[rev-vdW-DF2] SiH3SiHSiH3_ad → SiH3SiH_ad + SiH3_ad on NiSi(010) (Ni/Si-term., b < a < c) (remark: the surface itself rearranges): Si-Si distance in the transition state (breaking bond) = 3.26 Å, magnitude of the transition state's imaginary frequency (rigid slab) = 88 cm-1, net Bader charge on the adsorbate in the transition state = 0.41 e, zero-point correction to the forward barrier = -0.01 eV
[rev-vdW-DF2] reaction Si2H6* → 2 SiH3* on Si-terminated PtSi(011) (axes b < a < c) precovered with 3.8 CH3 per nm², cell cross-section 1.58 nm^2: Si-Si distance in the transition state (breaking bond) = 2.56 Å, magnitude of the transition state's imaginary frequency (rigid slab) = 152 cm-1, net Bader charge on the adsorbate in the transition state = -0.03 e, zero-point correction to the forward barrier = -0.06 eV